First-principles data

Compound & Symmetry & Theory & Result & observed \\
\hline
Fr2NaAs & P63/mmc & r2SCAN+rVV10 shifted to the HSE06 gap & ordinary refractive index at 589 nm 2.58; refractive index n$_c$ at 589 nm 3.82 & - \\
C$_{14}$H$_4$Br$_{10}$ & P-1 & r2SCAN+rVV10 shifted to the HSE06 gap & refractive index at 589 nm for light polarized at 20° to a 1.67; 589 nm refractive index along an indicatrix axis inclined at 38° to b 2.14; index of refraction at 589 nm for light polarized 7° from the c-axis 2.21 & - \\
Cs$_2$InVI$_6$ & C2/m & r2SCAN+U+rVV10 shifted to the HSE06 gap & index of refraction at 589 nm for light polarized 14° from the c-axis 3.13; refractive index for 589 nm light polarised parallel to the b-axis 3.50; refractive index at 589 nm for light polarized at 21° to a 3.69 & - \\
LiTiV$_2$O$_6$ & P1 & r2SCAN+U shifted to the HSE06 gap & 589 nm refractive index along an indicatrix axis inclined at 44° to b 2.70; 589 nm refractive index along an indicatrix axis inclined at 56° to b 2.83; refractive index at 589 nm for light polarized at 10° to a 2.99 & - \\
plutonium(IV) iodide (PuI$_4$) & P-1 & r2SCAN+rVV10 shifted to the HSE06 gap & refractive index at 589 nm for light polarized at 22° to a 1.87; 589 nm refractive index along an indicatrix axis inclined at 39° to b 2.01; index of refraction at 589 nm for light polarized 50° from the c-axis 2.15 & - \\
CsLaTeCl2 & Cmcm & r2SCAN+rVV10 shifted to the HSE06 gap & refractive index along the a axis at 589 nm 2.32; refractive index for 589 nm light polarised parallel to the b-axis 1.94; refractive index n$_c$ at 589 nm 2.33 & - \\
Rb4CuHg3F12 & I4/mmm & r2SCAN shifted to the HSE06 gap & ordinary refractive index at 589 nm 1.63; refractive index n$_c$ at 589 nm 1.67 & - \\
K$_2$CeUN$_4$ & P2/m & r2SCAN shifted to the HSE06 gap+SOC & refractive index at 589 nm approximately along c* 2.17; refractive index for 589 nm light polarised parallel to the b-axis 2.70; refractive index at 589 nm for light polarized at 4° to a 2.80 & - \\
Rb$_2$IBr$_8$ & P-1 & r2SCAN+rVV10 shifted to the HSE06 gap & index of refraction at 589 nm for light polarized 25° from the c-axis 1.06; refractive index at 589 nm for light polarized at 30° to a 1.89; 589 nm refractive index along an indicatrix axis inclined at 12° to b 3.38 & - \\
C$_{17}$H$_{17}$ClO$_4$ & P-1 & r2SCAN+rVV10 shifted to the HSE06 gap & index of refraction at 589 nm for light polarized 48° from the c-axis 1.61; refractive index at 589 nm for light polarized at 23° to a 1.89; index of refraction at 589 nm for light polarized 46° from the c-axis 2.02 & - \\
Fr$_2$CuMnCl$_6$ & I4/mmm & r2SCAN+U+rVV10 shifted to the HSE06 gap & ordinary refractive index at 589 nm 3.07; refractive index n$_c$ at 589 nm 2.01 & - \\
C$_2$H$_7$NaO$_4$S$_2$ & Pna2$_1$ & r2SCAN+rVV10 shifted to the HSE06 gap & refractive index along the a axis at 589 nm 1.63; refractive index for 589 nm light polarised parallel to the b-axis 1.60; refractive index n$_c$ at 589 nm 1.61 & - \\
RbMg$_2$In$_2$Cl$_7$ & C2/m & r2SCAN+rVV10 shifted to the HSE06 gap & refractive index for 589 nm light polarised parallel to the b-axis 1.93; index of refraction at 589 nm for light polarized 35° from the c-axis 1.93; refractive index at 589 nm for light polarized at 25° to a 1.94 & - \\
TlPr(SeO4)2 & R-3 & r2SCAN shifted to the HSE06 gap & ordinary refractive index at 589 nm 1.81; refractive index n$_c$ at 589 nm 1.83 & - \\
calcium hexaborate (CaB$_6$O$_{10}$) & P2$_1$/c & r2SCAN shifted to the HSE06 gap & refractive index at 589 nm for light polarized at 10° to a 1.58; refractive index for 589 nm light polarised parallel to the b-axis 1.59; index of refraction at 589 nm for light polarized 37° from the c-axis 1.62 & - \\
C$_3$H$_6$AuIN$_2$S & P2$_1$/c & r2SCAN+rVV10 shifted to the HSE06 gap & index of refraction at 589 nm for light polarized 38° from the c-axis 2.05; refractive index for 589 nm light polarised parallel to the b-axis 2.14; refractive index at 589 nm for light polarized at 28° to a 2.21 & - \\
K$_3$HoY$_2$Se$_6$ & C2/m & r2SCAN+rVV10 shifted to the HSE06 gap & n(589 nm, E ⊥ ab) 2.29; refractive index along the a axis at 589 nm 2.45; refractive index for 589 nm light polarised parallel to the b-axis 2.45 & - \\
KMgIrH$_6$ & P312 & r2SCAN shifted to the HSE06 gap & ordinary refractive index at 589 nm 1.87; refractive index n$_c$ at 589 nm 1.80 & - \\
CdZnSn$_2$As$_4$ & I-4 & r2SCAN+rVV10 shifted to the HSE06 gap & ordinary refractive index at 589 nm 4.41; refractive index n$_c$ at 589 nm 4.37 & - \\
Ni$_2$ScSbO$_6$ & R3 & r2SCAN+U shifted to the HSE06 gap & ordinary refractive index at 589 nm 2.07; refractive index n$_c$ at 589 nm 2.05 & - \\
Rb$_3$Pb$_2$Br$_5$Cl$_2$ & I4/mmm & r2SCAN shifted to the HSE06 gap+SOC & ordinary refractive index at 589 nm 2.23; refractive index n$_c$ at 589 nm 2.00 & - \\
Al$_2$VO(BO$_3$)$_2$ & R32 & r2SCAN+U shifted to the HSE06 gap & ordinary refractive index at 589 nm 1.64; refractive index n$_c$ at 589 nm 1.57 & - \\
K$_2$WCl$_2$F$_4$ & C2/m & r2SCAN+U shifted to the HSE06 gap & index of refraction at 589 nm for light polarized 25° from the c-axis 1.61; refractive index for 589 nm light polarised parallel to the b-axis 1.63; refractive index at 589 nm for light polarized at 22° to a 1.76 & - \\
Ba$_3$DyInS$_6$ & R-3c & r2SCAN+rVV10 shifted to the HSE06 gap & ordinary refractive index at 589 nm 2.40; refractive index n$_c$ at 589 nm 2.51 & - \\
Ca$_3$V$_5$O$_{12}$ & C2/c & r2SCAN+U shifted to the HSE06 gap & index of refraction at 589 nm for light polarized 22° from the c-axis 2.54; refractive index for 589 nm light polarised parallel to the b-axis 2.64; refractive index at 589 nm for light polarized at 57° to a 2.80 & - \\
thallium monofluoride (TlF) & P4/nmm & r2SCAN+rVV10 shifted to the HSE06 gap & ordinary refractive index at 589 nm 2.25; refractive index n$_c$ at 589 nm 2.20 & TlF (Pbcm): refractive index 2.055 (at 589 nm) \\
tetraphosphorus nonaoxide (P$_4$O$_9$) & R-3c & r2SCAN+rVV10 shifted to the HSE06 gap & ordinary refractive index at 589 nm 1.70; refractive index n$_c$ at 589 nm 1.66 & - \\
Ra$_3$SrTe$_4$ & Cmmm & r2SCAN+rVV10 shifted to the HSE06 gap & refractive index along the a axis at 589 nm 2.49; refractive index for 589 nm light polarised parallel to the b-axis 2.49; refractive index n$_c$ at 589 nm 2.48 & - \\
K$_3$IrO$_3$ & P6$_3$/mmc & r2SCAN shifted to the HSE06 gap & ordinary refractive index at 589 nm 1.87; refractive index n$_c$ at 589 nm 1.79 & - \\
CmTeCl & P4/nmm & r2SCAN+rVV10 shifted to the HSE06 gap & ordinary refractive index at 589 nm 3.60; refractive index n$_c$ at 589 nm 3.25 & - \\
MnPtO$_4$ & I4$_1$md & r2SCAN+U shifted to the HSE06 gap & ordinary refractive index at 589 nm 3.07; refractive index n$_c$ at 589 nm 3.26 & - \\
Na3UGe2Te6 & C2/m & r2SCAN+rVV10 shifted to the HSE06 gap & refractive index at 589 nm approximately along c* 3.07; refractive index at 589 nm for light polarized at 4° to a 3.88; refractive index for 589 nm light polarised parallel to the b-axis 3.94 & - \\